formula; symmetry; functional; result
V₂BiEuO₈; I-4m2; r2SCAN; "energy above the convex hull 2 meV atom⁻¹; energy of cohesion 5.59 eV atom⁻¹; crystal density 5.78 g/cm³; heat of formation with spin-orbit effects included -2.504 eV atom⁻¹"
Li4ScOsO6; C2; HSE06; calculated band gap Eg 2.79 eV